{"formula": "HgZn2Te3", "sg": "#9", "xc": "r2SCAN+rVV10", "shear modulus G [GPa]": 21, "Young modulus [GPa]": 54}
{"formula": "MgCd2S3", "sg": "#36", "xc": "r²SCAN", "shear modulus G [GPa]": 18, "Young modulus [GPa]": 49}
{"formula": "ZrTi2H4", "sg": "#88", "xc": "r²SCAN", "shear modulus G [GPa]": 72, "Young modulus [GPa]": 184}
{"formula": "MnIrO4", "sg": "#109", "xc": "r²SCAN", "shear modulus G [GPa]": 112, "Young modulus [GPa]": 294}
{"formula": "MoIrSi", "sg": "Pnma", "xc": "r²SCAN", "shear modulus G [GPa]": 136, "Young modulus [GPa]": 351}
{"formula": "Ba3(BO3)P", "sg": "P63/mmc", "xc": "r²SCAN", "shear modulus G [GPa]": 30, "Young modulus [GPa]": 75}
{"formula": "Ti4Sn", "sg": "#11", "xc": "r²SCAN", "shear modulus G [GPa]": 57, "Young modulus [GPa]": 146}
{"formula": "Si2N3H", "sg": "#36", "xc": "r²SCAN", "shear modulus G [GPa]": 102, "Young modulus [GPa]": 236}
{"formula": "Cd2ZnSe3", "sg": "#36", "xc": "r²SCAN", "shear modulus G [GPa]": 19, "Young modulus [GPa]": 50}
{"formula": "TiVP", "sg": "Pnma", "xc": "r2SCAN+rVV10", "shear modulus G [GPa]": 128, "Young modulus [GPa]": 317}
{"formula": "Ca4TeS3", "sg": "#221", "xc": "r²SCAN", "shear modulus G [GPa]": 37, "Young modulus [GPa]": 90}
{"formula": "Ca2Sb", "sg": "#139", "xc": "r2SCAN+rVV10", "shear modulus G [GPa]": 30.3, "Young modulus [GPa]": 72}
{"formula": "KCuHfS3", "sg": "#63", "xc": "r²SCAN", "shear modulus G [GPa]": 29, "Young modulus [GPa]": 72}
{"formula": "Ni2MnTe3", "sg": "#11", "xc": "r²SCAN", "shear modulus G [GPa]": 12, "Young modulus [GPa]": 30}
{"formula": "Cr4Al", "sg": "#166", "xc": "r²SCAN", "shear modulus G [GPa]": 124, "Young modulus [GPa]": 273}
{"formula": "FeNi8", "sg": "#139", "xc": "r²SCAN", "shear modulus G [GPa]": 108, "Young modulus [GPa]": 279}
{"formula": "SrIn2P2", "sg": "P63/mmc", "xc": "r2SCAN+rVV10", "shear modulus G [GPa]": 38, "Young modulus [GPa]": 94}
{"formula": "AuSb", "sg": "#225", "xc": "r²SCAN", "shear modulus G [GPa]": 24, "Young modulus [GPa]": 65}
{"formula": "BiMg2FeO6", "sg": "#146", "xc": "r²SCAN", "shear modulus G [GPa]": 83, "Young modulus [GPa]": 212}
{"formula": "FeO", "sg": "#15", "measured": "FeO (cubic, Fm-3m): shear modulus 46.8 GPa (single crystal, isotropic average from single-crystal constants, nonstoichiometric wüstite, zero-pressure value of linear fit, GHz ultrasonic interferometry)", "xc": "r2SCAN+U", "shear modulus G [GPa]": 63, "Young modulus [GPa]": 167}
{"formula": "CoZnGa", "sg": "#47", "xc": "r²SCAN", "shear modulus G [GPa]": 66, "Young modulus [GPa]": 166}
{"formula": "Al5O3N3", "sg": "#25", "xc": "r²SCAN", "shear modulus G [GPa]": 71, "Young modulus [GPa]": 180}
{"formula": "Sc2V2C3", "sg": "P4/mmm", "xc": "r²SCAN", "shear modulus G [GPa]": 126, "Young modulus [GPa]": 305}
{"formula": "SiAs4Se8", "sg": "#216", "xc": "r2SCAN+rVV10", "shear modulus G [GPa]": 8, "Young modulus [GPa]": 23}